Simulation summary

Within r2SCAN+rVV10, the reaction Ru(tmm)(CO)3 → C7H5O3Ru* + H* (by C-H scission; Ru(tmm)(CO)3 = tricarbonyl(trimethylenemethane)ruthenium) at a full inhibitor layer of 3-hexyne (bound by hexyne → C6H9* + ½ H2; 3.2 per nm²) on bare Ru(0001) (1.57 nm² cell) (remark: the inhibitors move aside, over an unknown barrier) is found to have a net Bader charge of the reacting Ru atom at the TS of 0.00 e, a net Bader charge of the reacting C atom at the TS of -0.34 e and a net Bader charge of the reacting H atom at the TS of -0.03 e.